Computed values

[r2SCAN with half a core hole] amorphous InGaZnO4 of low density (5.53 g/cm³), O atom (neighbours In at 2.09 Å (which has 5 O), In at 2.14 Å (4 O), In at 2.21 Å (5 O), In at 2.21 Å (6 O)), defect-free, quenched sample 7, 1 eV broadening, energy scale calibrated to ZnO's measured peak (remark: such values missed their lab check; a learned potential made the glass): rising-edge energy at 0.25 Mb in the O K-edge absorption spectrum = 531.77 eV, normalized first moment of the O K-edge XAS spectrum over 528–548 eV = 538.49 eV, energy position of peak 1 of 3 in the O K-edge X-ray absorption near-edge structure = 534.3 eV, energy position of oxygen K-edge XANES peak 2 of 3 = 537.6 eV, O K-edge absorption peak energy (3rd of 3 peaks) = 540.5 eV
[DD-r2SCAN] theta-aluminium oxide (C2/m, #12), Mg substitutional on Al, on the Al site with 6 O neighbours at a mean 1.93 Å, net spin 2 μB at charge +1 and 1 μB at charge 0 (remark: such values missed their lab check): effective harmonic phonon energy of the q = +1 potential energy curve in the +1/0 configuration coordinate diagram = 55 meV, lattice relaxation energy in charge state 0, starting from the relaxed structure of charge state +1 = 1.63 eV, Huang–Rhys factor for lattice relaxation after the charge-state change +1 → 0, evaluated in charge state 0 = 24, effective harmonic phonon energy of the q = 0 potential energy curve in the +1/0 configuration coordinate diagram = 63 meV, luminescence band width at 0 K for capture of an electron by the defect with charge +1 = 0.79 eV
[LAK on r2SCAN geometries] chlorine-doped InP (F-43m) with a dopant concentration of 6.1×10²⁰ atoms/cm³ (3.12% of the phosphorus replaced), periodic array of neutral dopants, at the undoped r2SCAN+rVV10 lattice, site symmetry m, no spin-orbit coupling (remark: not checked against measurements; the host is distorted throughout the cell): shift with doping of the lowest-lying state of the split conduction band minimum (CBM) = -1.388 eV, unfolding weight of the lowest-energy CBM sublevel = 8 %, energy shift on doping of the second-lowest component of the split conduction band minimum = 0.061 eV, spectral weight of the second-lowest level formed by splitting of the conduction band edge Ec = 78 %
[ωB97M-V/SMD//B3LYP-D4] oxidative attack of Br₂ on the Cd–Te bond of the Cd(OH)(H₂O)₂–TeH cluster model of CdTe in water, 3 further explicit waters, etchant at 1 mol/L, multistep oxidation (remark: this method missed its lab check; the change with temperature is unreliable; rough, as its top isn't a saddle; the metal has fewer neighbors than in many solids, so may react far more easily than its film; the metal may hold too few waters; ωB97M-V's barriers on metals are below measured ones): overall free-energy barrier ΔG‡ (80 °C, largest climb from the reactants or any earlier minimum) = 25.1 kJ/mol, log₁₀(k_TST/s⁻¹) per bond (80 °C, [etchant] = 1 M) = 9.1
[r2SCAN+rVV10] clean Si(001)-2×1, band of the Ge-H stretch of GeH2 bonded to Ge (the lower in wavenumber of 2 such; one mode per cell) at the reacting site after the step Ge2H6(g) → Ge2H5* + H* (at the two atoms of one dimer (bare Si and bare Ge)), 2.4 nm² cell (remark: not checked against measurements; the product may have lower forms): infrared band strength per cell for out-of-plane polarisation = 6.1 km/mol
[r2SCAN+rVV10] charge-compensated Al-doped tetragonal ZrO₂ (P42/nmc) with Al on 12.5% of cation sites and vacancies on 3.12% of O sites, clamped to the polar phase's (111) plane at 0% biaxial strain, in its own lowest orientation, one quasi-random Zr28Al4O62 cell (remark: the tetragonal cell is distorted, and is tetragonal only on average): unit-cell volume per cation site = 33.24 Å3, mean of the two in-plane normal stresses (positive in tension) = 1.6 GPa
[BEEF-vdW on rev-vdW-DF2 geometries] uncoated wurtzite-phase ZnO (10-10), ordered monolayer of the thiol C6H5F9S (R-SH → RS* + H*, R = 1H,1H,2H,2H-perfluorohexyl, H* on a surface anion), 2.98 molecules per nm², 1 per cell (remark: this kind of calculation missed its lab check; such changes were mostly too negative): coating-induced vacuum level shift without band bending = 0.31 eV
[RPBE on rescaled r2SCAN geometries] added hydrogen atom in amorphous Ru₇₂B₂₈, in one cell, at the most stable site, with nearby atoms Ru 1.80, Ru 1.91, Ru 1.98, Ru 2.07 Å away, without zero-point energy (remark: the same calculation in r2SCAN missed its lab check on diffusion barriers; a learned potential made the glass): solution energy per atom at the most stable site relative to H₂ gas = 0.07 eV
[one-shot HSE06 on r2SCAN+rVV10 orbitals and geometries] free-standing (001) slab of monoclinic (P21/c) Hf₀.₅Zr₀.₅O₂ with 6 cation layers, Hf and Zr in alternate planes, 2×1 cell, bare, doped with 2 N for O and 1 O vacancy per 53 Å² cell, dopants in the outermost cation layer at the face with the lower vacuum level before doping (remark: not checked against measurements): N solution energy E_sol (NH₃ as source, H₂O as by-product) = 2.314 eV per N
[r²SCAN] amorphous oxide with a metal composition of In:Ga:Zn = 1:1:4, O atom (neighbours Ga at 1.88 Å (which has 4 O), Zn at 2.00 Å (4 O), In at 2.21 Å (6 O), Zn at 2.35 Å (4 O)), defect-free, quenched sample 6 (remark: not checked against measurements; a learned potential made the glass): initial-state chemical shift of the O 1s binding energy from its mean in the defect-free film = 0.49 eV
[r2SCAN + one-dimensional multiphonon theory with HSE06 coupling] rhombohedral LaAlO3 (R-3c), Cu on Al's site, net spin 2 μB at charge 0 and 1 μB at charge -1 (remark: other routes probably dominate; such values missed their lab check badly, and real capture can be far faster): direct multiphonon-emission cross section for valence-band hole capture at 300 K, q = -1 = 3.1e-17 cm²
[rev-vdW-DF2] bare Ru(0001), band of the torsion of CH3 bonded to N (the lower in wavenumber of 2 such; 4 modes per cell) at the reacting site after the step Hf(NMe2)4 → Hf(NMe2)3* + NMe2*, 1.0 nm² cell (remark: not checked against measurements; the product may have lower forms): infrared band strength per cell for out-of-plane polarisation = 0.4 km/mol
[CCSD(T)//ωB97X-D3(BJ)] the gas-phase dissociative electron attachment e⁻ + Ti(OMe)4 → Ti(OMe)3⁻ + OCH3 (remark: not checked against measurements): reaction threshold energy from thermochemistry at 0 K = 4.04 eV
[rev-vdW-DF2] β-Si₃N₄(10-10) surface terminated with 4.5 NH₂ and 4.5 NH per nm², band of the symmetric N-H stretch of NH2 bonded to Si (one mode per cell) at the reacting site after the step N-H* + Hf(NMe2)4 → N-Hf(NMe2)3* + HNMe2, 1.3 nm² cell (remark: such values missed their lab check in r2SCAN+rVV10; the product may have lower forms): harmonic wavenumber = 3411 cm-1
[rev-vdW-DF2] CoCl₂ on Al/Co-terminated CoAl(110) with 6.6 preadsorbed CH₃ per nm², 0.91 nm² cell (remark: the layer rearranges into a higher form than its reference, and a lower one may exist): nearest-neighbour distance from adsorbate Co to surface Co = 2.23 angstrom, minimum bond length from adsorbed-species cobalt to surface aluminum = 2.41 angstrom, minimum bond length from adsorbed-species chlorine to surface cobalt = 2.33 angstrom, longest intra-adsorbate Co-Cl bond length = 2.25 angstrom
[LDA] AbC BcA-stacked parallel CdCl₂-on-HfSe₂ heterobilayer, sites lettered from the bottom, anions in capitals, strained to a common lattice (remark: not checked against measurements): valence band edge referenced to the upper vacuum level = -5.596 eV, CBM vs. vacuum (top surface) = -5.224 eV